Calculated properties

transition-state theory on r2SCAN+rVV10 run on SiO2 (amorphous, 4.1 surface F per nm²), reaction F* + SiMe3(NMe2) → NMe2* + SiMe3F (SiMe3(NMe2) = (dimethylamino)trimethylsilane), 1.45 nm² surface unit cell, gas-phase pressure of 10 Pa (remark: this method missed its lab check on sticking probabilities; one patch of a glass that a learned potential made; the slab has a lower form; with estimated vibrations) finished: log10 of the site-normalized net reaction rate in s⁻¹ at 150 °C, with competing channels neglected = -10.1, log10 of the site-normalized net reaction rate in s⁻¹ at 250 °C, with competing channels neglected = -8.8, log10 of the site-normalized net reaction rate in s⁻¹ at 350 °C, with competing channels neglected = -7.9, log10 of the site-normalized net reaction rate in s⁻¹ at 450 °C, with competing channels neglected = -7.3